According to LDA on r2SCAN+rVV10 geometries, a shorted capacitor of monoclinic (P21/c) ZrO2 (001) between Si-ended CoSi2(001) electrodes (8 cation planes thick, clamped to the polar phase's lattice, twofold axis a along the polar phase's long axis, fluorite-type CoSi2 strained to fit the film, abrupt single-domain model) (remark: not checked against measurements) has an out-of-plane electric field in the film (magnitude) of 0.0 MV/cm. According to RPBE on r2SCAN+rVV10 geometries, a T-phase (P4mm) BaTiO3 (001) layer between two grounded Fe (001) contacts (17 cation planes with BaO outermost, Fe in the bcc structure strained to the film's in-plane cell, sharp-interface monodomain model) (remark: not checked against measurements; sensitive to the k-mesh; carriers spilled into the film in r2SCAN+rVV10, so barriers and fields reflect a pinned band edge, not the interface) has an out-of-plane electric field in the film (negative if it opposes the polarization) of -0.1 MV/cm.